Al2InN3 [Cmc21], (001) in-plane biaxial strain of +1.5% by DFT-PBE (remark: without LO-TO splitting) → top optical phonon 671 cm-1
AgBaBi [P63/mmc], at a pressure of 1.5 GPa by PET-OMat-S (machine-learned potential) (remark: without LO-TO splitting) → top optical phonon 123 cm-1